Within DFT (r2SCAN), Gd2Re3B6 (space group C2/c) is found to have a resistivity × MFP, worst axis of 36.2 ×10⁻¹⁶ Ω m² and a spin polarisation of the current of 15 %.
HfTiMoZn (space group P4mm) was studied in DFT (r2SCAN), where its elastic tensor component C<sub>11</sub> equals 215 GPa, its elastic tensor component C<sub>12</sub> equals 117 GPa, its elastic tensor component C<sub>13</sub> equals 96.4 GPa, its elastic tensor component C<sub>33</sub> equals 173 GPa, its elastic tensor component C<sub>44</sub> equals 31.3 GPa and its elastic tensor component C<sub>66</sub> equals 62.1 GPa.
Within DFT (r2SCAN), Ni<sub>3</sub>Rh<sub>2</sub> (space group Immm) is found to have a V<sub>zz</sub>(Rh) of 0.76 ×10²¹ V/m² and a quadrupole asymmetry parameter for rhodium of 0.39.
Within DFT (r2SCAN), Cr<sub>5</sub>As<sub>4</sub> (space group I4/m) is found to have a resistivity × MFP, worst axis of 143 ×10⁻¹⁶ Ω m².
ordered Mg<sub>1.5</sub>Zn<sub>0.5</sub>IrSi (space group P3m1) was studied in DFT (r2SCAN), where its ΔE<sub>f</sub> equals -0.6 eV/atom.
Sr10As4O3 (space group I4/mmm) was studied in r2SCAN+rVV10, where its V/N equals 26 Å³/atom.
CsSnSbF<sub>6</sub> (space group P3) was studied in DFT (r2SCAN), where its m*<sub>DOS</sub> (electrons) equals 1.8 mₑ, its effective DOS N<sub>c</sub> (T = 300 K) equals 6.1e+19 cm^-3, its spacing of the two lowest CBs equals 0.53 eV, its effective mass of holes equals 3.4 mₑ, its valence-band density-of-states effective mass equals 3.4 mₑ and its valence band effective density of states N<sub>v</sub> at 300 K equals 1.5e+20 cm^-3.
Within DFT (r2SCAN), Ac<sub>4</sub>O<sub>4</sub>Se<sub>3</sub> (space group Amm2) is found to have a bandgap (r2SCAN, SOC not included) of 1.87 eV.
When CuFe2O4 (tetragonal spinel, I41/amd) is measured, the saturation magnetisation is 0.167 T. Within r2SCAN+U, CuFe<sub>2</sub>O<sub>4</sub> (space group P4<sub>1</sub>22) is found to have a volume magnetization μ<sub>0M</sub> of 0.16 T.
Within DFT (r2SCAN), Pr(OH)<sub>2</sub>Cl (space group P2<sub>1</sub>/m) is found to have a ΔE<sub>f</sub> of -2.3 eV/atom.
Within r2SCAN+U, hexagonal CePO<sub>4</sub> is found to have a number of electrons in occupied 5d states per Ce atom of 1.0, an occupied Ce 5d band center relative to the valence band maximum of -5.59 eV, a number of electrons in occupied 4f states per Ce atom of 1.2, an occupied Ce 4f band center relative to the valence band maximum of -0.27 eV, a number of electrons in occupied 3p states per P atom of 1.0 and an occupied P 3p band center relative to the valence band maximum of -7.24 eV.
Y3MgAl2 (space group P4/mmm) was studied in DFT (r2SCAN), where its number of electrons in occupied 4d states per Y atom equals 2.3, its DOS-weighted average of E − E<sub>F</sub> over occupied Y 4d states equals -1.67 eV, its number of electrons in occupied 3p states per Al atom equals 2.3 and its DOS-weighted average of E − E<sub>F</sub> over occupied Al 3p states equals -2.06 eV.
CuAuZn2 (space group I-4m2) was studied in DFT (r2SCAN), where its L* equals 88, its a* (CIELAB colour) equals 1, its yellowness (b*) equals 7 and its CIELAB chroma equals 7.
Within DFT (r2SCAN), Ca<sub>2</sub>HfPt<sub>4</sub>Si<sub>3</sub> (space group P-4m2) is found to have an absorption cross section per particle volume (C<sub>abs</sub>/V) for a small sphere immersed in water, 400 to 700 nm of 18 μm²/μm³ and an absorption cross section per particle volume (C<sub>abs</sub>/V) for a small sphere immersed in water, 700 to 1350 nm of 8.8 μm²/μm³.
Within r2SCAN+rVV10, P<sub>2</sub>N<sub>7</sub>H<sub>12</sub>Cl (space group P-1) is found to have a ΔE<sub>hull</sub> of 11 meV/atom, a cohesion energy of 3.70 eV/atom and a theoretical density of 1.70 g cm⁻³.
IrZnGa<sub>4</sub> (space group I4/mcm) was studied in DFT (r2SCAN), where its interband ε<sub>2</sub> at 0.5 eV equals 75, its interband ε<sub>2</sub> at 0.75 eV equals 63, its interband ε<sub>2</sub> at 1 eV equals 47, its interband ε<sub>2</sub> at 1.25 eV equals 25, its interband ε<sub>2</sub> at 1.5 eV equals 20 and its interband ε<sub>2</sub> at 2 eV equals 15.
Within r2SCAN+U, Ba<sub>2</sub>NiPuO<sub>6</sub> (space group Fm-3m) is found to have a mean atoms-in-molecules (AIM) basin volume for Ba of 22.0 Å^3, a mean atoms-in-molecules (AIM) basin volume for Ni of 8.7 Å^3, a mean atoms-in-molecules (AIM) basin volume for Pu of 13.3 Å^3 and a mean atoms-in-molecules (AIM) basin volume for O of 12.8 Å^3.
Within DFT (r2SCAN), Ca<sub>5</sub>Sn<sub>4</sub> (space group C2/m) is found to have a ΔE<sub>f</sub> of -0.7 eV/atom.
Within r2SCAN shifted to the HSE06 gap, KRuO<sub>3</sub> (space group R-3) is found to have a computed absorption onset energy minus bandgap of 0.02 eV, a direct-transition absorption onset at α = 10 × 10⁴ cm⁻¹ of 2.74 eV, an optical absorption coefficient for vertical transitions at a wavelength of 589 nm of 0.00 per μm and a theoretical maximum power conversion efficiency of a 0.5 μm thick solar cell from direct absorption of 17.5 %.
Within hybrid DFT (HSE06), CeMnO(AsO<sub>4</sub>) (space group C2/c) is found to have a magnitude of the largest Mn magnetic moment within atomic spheres of 3.91 Bohr magnetons and a magnitude of the largest Ce magnetic moment within atomic spheres of 0.94 Bohr magnetons.
Within DFT (r2SCAN), CaNiIn<sub>2</sub> (space group Cmcm) is found to have a L* of 77, an a* (CIELAB colour) of -1, a yellowness (b*) of -3 and a CIELAB chroma of 3.
SrZnAl (space group C2/m) was studied in DFT (r2SCAN), where its spectral position of the reflectivity minimum equals 440 nm and its reflectivity at the dip wavelength equals 53 %.
Within r2SCAN+rVV10, La<sub>5</sub>SbS<sub>4</sub> (space group Immm) is found to have a D(E<sub>F</sub>) with spin-orbit interaction of 0.52 per eV per atom.
Within r2SCAN+rVV10, C12H10Br2HgN2 (space group P-1) is found to have a number of electrons in occupied 2p states per N atom of 3.6, an occupied N 2p band center relative to the valence band maximum of -4.51 eV, a number of electrons in occupied 1s states per H atom of 0.7, an occupied H 1s band center relative to the valence band maximum of -5.73 eV, a number of electrons in occupied 5d states per Hg atom of 10 and an occupied Hg 5d band center relative to the valence band maximum of -5.27 eV.